Calculated properties

## H2O on acac-precovered Ru(0001) (2.5 acac/nm²), 1.59 nm² cell, acac: acetylacetonate
r2SCAN+rVV10//rev-vdW-DF2 results
remark: the same calculation in rev-vdW-DF2 missed its lab check on clean surfaces; the clean surface's cell may differ in width
change in adsorption energy from the clean surface (positive if weaker): -0.81 eV

## HCO on (211)-oriented rhodium with a preadsorbed MeCp density of 1.7 × 10¹⁴ cm⁻², 1.78 nm² surface supercell
optB88-vdW//rev-vdW-DF2 results
remark: the same calculation in rev-vdW-DF2 missed its lab check on clean surfaces; the layer rearranges into a lower form than its reference; the clean surface's cell may differ in width
change in adsorption energy from the clean surface (positive if weaker): -0.15 eV

## CH3O adsorbed on Mo(110) precovered with 2.3 (EtCp) per nm², 1.75 nm² cell
r2SCAN+rVV10//rev-vdW-DF2 results
remark: the same calculation in rev-vdW-DF2 missed its lab check on clean surfaces; the clean surface's cell may differ in width
change in adsorption energy from the clean surface (positive if weaker): 0.43 eV